Simulation summary

Mo₂WTaS₈ [P3m1, #156], biaxial ε_∥ = +0.5%, (0001) plane by r2SCAN+D3(BJ) → (0001) out-of-plane strain -0.164 %